Sr4Ag in I4/m was studied in hybrid DFT (HSE06), where its DOS within ~0.2 eV of E_F equals 0.981 states/eV per atom.